hybrid DFT (HSE06) run on monoclinic HfO2 in P21/c, In on Hf's site, charge +1, spin 1, about C1 symmetry, nucleus: Hf with 7 O at 2.04 to 2.20 Å, 2.14 Å from the atom with the most spin (remark: a lower, rearranged state exists; the isotropic part lacks core polarization) finished: isotropic ¹⁷⁷Hf hyperfine coupling a = -9.38 MHz, axial ¹⁷⁷Hf hyperfine coupling b (A∥ = a + 2b) = -0.36 MHz
hybrid DFT (HSE06) run on HZO in No. 7, oxygen-site vacancy complexed with an oxygen-site vacancy, polar orthorhombic phase, Hf and Zr in alternate (001) planes, charge -1, spin 1/2, on the O site with 2 Hf and 2 Zr at a mean 2.19 Å and the O site with 2 Hf and 2 Zr at a mean 2.19 Å, about C1 symmetry, nucleus: Hf with 6 O at 2.04 to 2.23 Å, 3.86 Å from the atom with the most spin (remark: hardly checked against measurements for such a metal; this charge is never the stable one; the isotropic part lacks core polarization) finished: isotropic ¹⁷⁷Hf hyperfine coupling a = 54.0 MHz, axial ¹⁷⁷Hf hyperfine coupling b (A∥ = a + 2b) = 4.30 MHz
hybrid DFT (HSE06) run on hafnium orthosilicate in No. 141, oxygen-site vacancy, charge -1, spin 1/2, about Cs symmetry, nucleus: Hf with 7 O at 2.11 to 2.26 Å, 3.36 Å from the atom with the most spin (remark: hardly checked against measurements for such a metal; this charge is never the stable one; the orbital term is left out, and may be large; the isotropic part lacks core polarization) finished: isotropic ¹⁷⁷Hf hyperfine coupling a = 70.0 MHz, axial ¹⁷⁷Hf hyperfine coupling b (A∥ = a + 2b) = 8.59 MHz